At the harmonic transition-state theory on optB88-vdW//rev-vdW-DF2 level, the reaction MoO(CH3)Cl2* + H* → MoOCl2* + CH4* on the Mo(110) surface (remark: the same calculation in rev-vdW-DF2 missed its lab check on barriers; a lower path, on which other bonds change too, may exist; the barrier may be far too high, as the path may not begin at the reactant's lowest pose; further bonds break past the saddle) shows a 300 °C reverse rate constant per site at unit coverages, log10(k/s⁻¹) of -1.2. At the DFT (r2SCAN) level, an In atom (bonded to 6 O; 2.79 Å from the defect) at interstitial H (charge +1; as a hydroxyl; nearest metals Zn at 2.4 Å, Zn at 2.6 Å, Zn at 2.6 Å, In at 2.7 Å and Zn at 2.8 Å) in amorphous ternary oxide containing indium and zinc in a mole ratio of 1 to 2 (remark: not checked against measurements; a learned potential made the glass; without the cell's charged background, about 0.2 eV higher per unit of positive charge; with the core hole its sign may differ) shows an initial-state ΔBE(In 1s) vs. the In mean in the defect-free film of 0.31 eV and an initial-state indium 1s core-electron binding energy minus that of the same atom without the defect of 0.15 eV. At the ωB97M-V//ωB97X-D3(BJ) level, the gas-phase dissociative ionization e⁻ + BEtCl2 → BCl2⁺ + C2H5 + 2 e⁻ (remark: not checked against measurements) shows a 0 K thermochemical threshold energy of 11.67 eV. According to rev-vdW-DF2, CH3CH2O(ads) → CH3CHO(ads) + H(ads) on the Ru(0001) surface (remark: not checked against measurements) has a reaction energy at infinite separation of the adsorbed species of 0.01 eV. According to ωB97M-V/SMD//B3LYP-D4, the first transition state in the aqueous cleavage of the Ge-N bond of Ge(OH)3-NHGeH3 (a cluster model of germanium oxynitride) by F⁻ (3 further explicit waters, etchant at 1 mol/L, associative path; at this point: Ge-F forms) has a WBI of the Ge–N bond to the leaving group of 0.81, an IAO partial charge of the central Ge of 1.70 e, a net atomic charge of the leaving N from IAO population analysis of -1.06 e and a Ge-F WBO (bond being formed) of 0.11. According to HISS, a substitutional nitrogen impurity (N_O) in amorphous In-Ga-Zn-O of composition In:Ga:Zn = 5:1:3 (relative to half a molecule each of N2 and O2, electron chemical potential at the CBM, O site with original nearest neighbours Zn at 1.90, 2.10 Å and In at 2.11, 2.15 Å) (remark: a learned potential made the glass; not checked against measurements, and a related check on crystals missed; a single hole may be bound too weakly; one site in one model) has a defect formation energy E^f[X^q] for q = 0 of 4.82 eV. According to hybrid DFT (HSE06), an iron substitutional on indium in cubic indium sesquioxide (charge +1, spin 2, on the In site with 6 O at a mean 2.19 Å, about C2 symmetry, nucleus: In with 6 O at 2.16 to 2.32 Å, 3.81 Å from the atom with the most spin, mean of 2 alike) (remark: the isotropic part lacks core polarization) has a principal ¹¹⁵In hyperfine coupling constant of smallest magnitude of 10.2 MHz, a principal ¹¹⁵In hyperfine coupling constant of intermediate magnitude of 10.4 MHz and a principal ¹¹⁵In hyperfine coupling constant of largest magnitude of 11.9 MHz. At the DFT (r2SCAN) level, an O atom (bonded to 1 Ga and 2 Zn; 3.49 Å from the defect) at interstitial H (charge -1; as a hydroxyl; nearest metals Ga at 2.5 Å, Ga at 2.5 Å, Zn at 2.9 Å, Ga at 3.0 Å and Ga at 3.2 Å) in amorphous ternary oxide containing gallium and zinc in a mole ratio of 2 to 1 (remark: not checked against measurements; a learned potential made the glass; metals trap two of the electrons, and in HSE06 such forms are almost never as stable as charge +1; includes a lasting rearrangement of the glass; without the cell's charged background, about 0.2 eV higher per unit of positive charge; with the core hole its sign may differ) shows an initial-state ΔBE(O 1s) vs. the O mean in the defect-free film of -0.11 eV and an initial-state oxygen 1s core-electron binding energy minus that of the same atom without the defect of -0.02 eV. According to r2SCAN+rVV10, SiMe3Cl adsorbed on amorphous HfO2 with 6.7 F per nm² (molecular adsorbate, areal density 0.84 nm⁻²) (remark: one small patch, and a learned potential made the glass; the surface is metastable, as it has a lower form) has a net charge of the adsorbed species by Bader partitioning of 0.04 e and a ΔE_vac on adsorption of -0.84 eV. According to DFT (PBEsol), an arsenic substitutional on boron in zincblende boron monophosphide (net charge +2 e) (remark: from a small supercell, whose images affect the defect strongly) has an onsite force constant Φii of the arsenic atom along any direction of 20.9 eV/Å². At the hybrid DFT (HSE06) level, a mercury substitutional on zirconium in monoclinic zirconium oxide [#14] (spin magnetic moments of 1 and 0 μB in charge states -3 and -4, respectively) (remark: one charge is never the lowest (negative U); it has rearranged away from the named sites; such barriers missed their lab check, and real ones can be far lower) shows an Eb,n (classical, CC diagram, q = -3 before capture) of 0.00 eV and a Marcus barrier height for electron trapping at the defect with charge -3 of 0.00 eV. At the hybrid DFT (HSE06) level, a potassium substitutional on molybdenum in molybdenite (molybdenum(IV) sulfide) [#194] (remark: not converged with the cell's size; a lower state may be missing) shows a zero-phonon energy for electron capture at a centre of charge -1 of 0.80 eV, a Franck–Condon shift for electron capture at charge -1 of 0.19 eV, a mean energy of the phonons coupled to electron capture by a center of charge -1 of 23 meV, a S (Huang–Rhys, lower bound) for e⁻ capture at q = -1 of 8.1, a classical nonradiative multiphonon (NMP) barrier for electron capture in charge state -1 of 0.51 eV and an emission peak energy for radiative electron capture in charge state -1 of 0.61 eV. According to r2SCAN+rVV10, the etch step (*O)2SiF2 + PF5(g) → (*O)SiF3 + *OPF4 (PF5 breaking the Si-O back bond; once the site has reacted with 1 HF) on OH-terminated amorphous SiO2 (4.1 OH nm⁻²) (cleavage of the 1.59 Å bond of the Si initially coordinated by F at 1.57 and 1.58 Å and O at 1.59 and 1.61 Å, cell area 1.45 nm²) (remark: one patch of a glass that a learned potential made; one site of one small amorphous model; the surface is metastable, as it has a lower form; so low a frequency is only rough) has a lower limit for the imaginary reaction-coordinate frequency of the activated complex of 69 cm^-1. At the RPBE//rev-vdW-DF2 level, decomposition of adsorbed CNH to adsorbed NH and adsorbed atomic carbon on the Ir(111) surface (remark: not checked against measurements) shows a reaction energy at infinite separation of the adsorbed species of 0.11 eV. At the DFT (r2SCAN) level, calcium-doped wurtzite ZnS (16.7% of cation sites) (0 GPa, Zn40Ca8S48 quasirandom supercell, single configuration) (remark: not checked against measurements; functionals disagree widely) shows a k_t² of 6.4 %. At the PBE0-D3(BJ) level, gaseous B(nPr)3 shows a permanent dipole moment of 0.30 D, an E_HOMO of -7.77 eV, a calculated E_gap (HOMO-LUMO) of 7.46 eV, a zero point energy of 749.5 kJ mol⁻¹, a S°_298 of 485 J/(mol K) and a harmonic wavenumber of the strongest infrared band of 3109 cm^-1. At the rev-vdW-DF2 level, an ordered monolayer of the phosphonic acid C4H11O3P (R-PO(OH)2 → RPO3H* + ½ H2, R = butyl) on (0001) face of bare cobalt (molecular coverage 3.81 nm⁻², 1 per periodic cell) (remark: this kind of calculation missed its lab check) shows a monolayer height, measured from the uncoated surface's highest atom to the molecules' highest atom with H omitted of 6.5 Å. At the r2SCAN+rVV10 level, the etch step (*N)2(*NH)Si(OH) + HF(g) → (*N)2SiF(OH)···*NH2 (HF adding across the Si-N back bond (to *NH)) on β-Si3N4(0001) with OH and NH coverages of 6.0 and 6.0 nm⁻² (1.50 nm² supercell) (remark: the surface is metastable, as it has a lower form) shows a dipole change Δμ per cell along the outward surface normal (adsorbed-product state minus starting surface) of 0.33 e Å. According to transition-state theory on r2SCAN+rVV10, the reaction Si-H + H2 → Si-H + H2 of one molecule with one Si-H bond in hydrogenated a-SiC containing 42 atom % H (Si40C44H60 supercell) (for one reaction site picked to give a low-energy transition state, where H bonded to 1 Si is displaced from Si bonded to 1 H and 3 C, breaking a 1.49 Å bond) (remark: not checked against measurements; the glass is a bond-switching model; other bonds change too; no tunnelling or back reaction) has a log10(A/s⁻¹) at 900 °C (ZPE term included in A) of 11.6. At the DFT (LDA) level, the Ruddlesden-Popper phase Sr2TiO4 ((001)-oriented film under -0.5% biaxial strain, space group I4/mmm, axes of the ideal Ruddlesden-Popper cell with a ≤ b) (remark: the same calculation in r2SCAN+rVV10 missed its lab check; r2SCAN+rVV10 missed a lab check of how strain shifts anatase's soft mode) shows a soft TO mode frequency for E ∥ a of 150 cm^-1, a soft phonon frequency for polarization along b of 150 cm^-1, a soft TO mode frequency for E ∥ c of 223 cm^-1, a soft-mode fraction of the ionic dielectric constant along a of 0.63, a ratio of the soft-mode dielectric strength to the ionic permittivity along b of 0.63 and a soft-mode fraction of the ionic dielectric constant along c of 0.32. At the harmonic transition-state theory on RPBE//rev-vdW-DF2 level, the reaction Rh(C2H4)(PF3)2* → Rh(PF3)2* + C2H4* on Al/Rh-terminated RhAl(110) (remark: no saddle was found on the path) shows a 200 °C forward rate constant, log10(k/s⁻¹) of 13.0, a 300 °C forward rate constant, log10(k/s⁻¹) of 13.1, a 400 °C forward rate constant, log10(k/s⁻¹) of 13.1 and a 300 °C reverse rate constant per site at unit coverages, log10(k/s⁻¹) of 7.2. According to DFT (r2SCAN), an In atom (bonded to 6 O; 3.59 Å from the defect) at an O vacancy holding one H (charge +1; as H on metal; the missing O was bonded to 2 In and 1 Ga; nearest metals Ga at 2.0 Å, In at 2.4 Å, In at 2.7 Å, In at 3.1 Å and In at 3.3 Å) in non-crystalline In–Ga–Zn oxide with [In]:[Ga]:[Zn] = 10:1:1 (remark: not checked against measurements; a learned potential made the glass; without the cell's charged background, about 0.2 eV higher per unit of positive charge; with the core hole its sign may differ) has an initial-state ΔBE(In 1s) vs. the In mean in the defect-free film of 0.00 eV and an initial-state indium 1s core-electron binding energy minus that of the same atom without the defect of 0.08 eV. According to HSE06 (relaxed in HSE06), a substitutional nitrogen impurity (N_O) in an amorphous oxide of In and Ga in the atomic ratio 3:1 (on the site of a host O formerly bound to In (2.15 Å), In (2.16 Å), In (2.17 Å) and In (2.21 Å)) (remark: a learned potential made the glass; not checked against measurements, and a related check on crystals missed; the RPA puts such levels lower in energy; one site in one model; includes a lasting rearrangement of the glass) has a (1+/1-) defect level below the bottom of the conduction band of 1.09 eV. According to TASK on r2SCAN geometries, Sb-doped Si3Ge (P-4m2, 2.08% of Ge sites substituted, 2.5×10²⁰ cm⁻³) (ordered alloy phase, periodic dopants in the neutral charge state, undoped r2SCAN lattice vectors, spin-orbit effects omitted) (remark: the same calculation in HSE06 missed its lab check; the sampled k-points may miss some valleys) has an optical effective mass of the undoped host with the same number of electrons added in a jellium background of 0.446 m_0 and an intraband plasma frequency of the pure host at equal electron doping with a homogeneous neutralizing background of 0.881 eV. According to rev-vdW-DF2, AlH(CH3)I adsorbed on the Al-terminated Al3Ta(110) surface (remark: this method missed its lab check) has an E_ads (negative if bound) of -2.13 eV and a ΔE_form (ref. Al(s), CH4(g), HI(g), H2(g)) of -2.03 eV. At the r2SCAN+rVV10 level, Sc dopant on the Hf site at the 180° (100) domain wall in orthorhombic Pca2_1 Hf0.5Zr0.5O2 (with the tetragonal pattern reversed and the polar layers in register, cations ordered in planes that alternate along c, charge -1, defect at (0, 0, 0) of the non-polar parent's cell, one defect per 51 Å² of wall, wall moving with oxygen crossing the cation plane) (remark: not checked against measurements) shows an intrinsic domain-wall motion barrier (no defect) for the same wall area of 0.112 eV. At the LAK level, interstitial O in a stack of amorphous Al2O3 between Mo(110) electrodes with 6.2 more O per nm² (1.1 Å from the electrode's outer plane at interface 2, 8.9×10¹³ per cm²) (remark: one site in one model) shows a Bader charge transfer from defect to electrode, in electrons gained by the electrode of -1.09 and a net atomic charge of O from Bader analysis of -1.37 e. According to harmonic transition-state theory on optB88-vdW//rev-vdW-DF2, the reaction MoCl5* + SiH3* → MoCl4* + SiH3Cl* on Si-terminated hexagonal MoSi2(10-11) (remark: the same calculation in rev-vdW-DF2 missed its lab check on barriers; the surface itself rearranges; close to its periodic image, so may depend on the cell's size; only an estimate, as no saddle converged) has a log10 of the forward rate constant in s⁻¹ at 200 °C, per site at unit coverages of -0.8, a log10 of the forward rate constant in s⁻¹ at 300 °C, per site at unit coverages of 1.6, a log10 of the forward rate constant in s⁻¹ at 400 °C, per site at unit coverages of 3.3 and a 300 °C reverse rate constant per site at unit coverages, log10(k/s⁻¹) of 1.9. At the hybrid DFT (HSE06) level, interstitial H near the interface of Si3N4 with GaN of either polarity (5.4 Å into the GaN from interface 2, the N face, (000-1), of GaN against Si3N4, bonded to 1 Ga + 1 N at charge +1, bonded to 3 Ga at charge -1, Fermi level at the VBM of GaN, against H2 molecules) (remark: one site in one model; the H stays a proton, with its electrons on the stack's own atoms; not checked against measurements) shows an E^f (q = 0) of 2.91 eV. According to RPBE, Ge on Nb's site in Nb [Im-3m] (remark: the same calculation in PBEsol missed its lab check) has a principal value of the isotropic elastic dipole tensor, P (positive = expansive) of -3.7 eV. At the PBE0-D3(BJ) level, gaseous AlH2Cl shows an Al-H bond distance, center to ligand of 1.574 Å, an Al-Cl bond distance, center to ligand of 2.097 Å, an IAO charge on the central Al of 0.85 e and an atoms-in-molecules (AIM) charge of the central Al atom of 2.27 e. According to r2SCAN+rVV10, the reaction Si-C + NH3 → Si-NH2 + H-C of one molecule with one Si-C bond in amorphous Si36N22C28H54 (SiCN:H, [H] = 39 at.%) (molecule alongside but not yet reacted, at one 1.96 Å bond between the attacked Si (bonded to 1 N, 3 C) and the leaving C (bonded to 1 H, 3 Si, at 102°, 111° and 121° to the bond), selected for its low transition state) (remark: the glass is a bond-switching model) has a net charge on the attacked Si by Bader partitioning of 2.80 e, a QTAIM charge of the leaving C atom of -2.03 e, a QTAIM charge of the molecule's N atom of -1.21 e and an atoms-in-molecules (AIM) net charge of the transferred hydrogen of 0.39 e.